Simulation summary

AuBa2P (space group Fm-3m, #225), -1.5% isotropic strain within the (111) plane; PBEsol+D3; strain energy per atom 3.418 meV atom⁻¹; average in-plane normal stress (+ tensile, − compressive) -1.278 GPa
ScGe2SbSe2S3 (space group Cm, #8); HSE12+SOC; average volume per atom 25 Å3/atom
SnFeAg2S4 (space group Fmm2, #42); PBEsol+SOC; largest atomic spin magnetic moment 3.029 Bohr magnetons; largest orbital moment magnitude on any atom 0.029 Bohr magnetons
AlGaIn2P4 (space group P3m1, #156), at p = 8 GPa; hybrid DFT (HSE06); average volume per atom 21 Å3/atom
Sn2Cu (space group Pnnm, #58), in the unit cell of AuSn2; hybrid DFT (HSE06); near-Fermi-level density of states (DOS, window half-width ≈ 0.2 eV) 0.376 states/eV per atom
NiAg3 (space group Pm-3m); DFT (LDA); average volume per atom 15 Å3/atom
MgLaZn2Ga (space group I-4m2); rSCAN (remark: doubtful: it includes the strain energy of another functional's geometry); E_f -0.4 eV/atom
AlBN2 (space group Cm, #8), +1.5% isotropic strain within the (001) plane; rev-vdW-DF2; average volume per atom 9 Å3/atom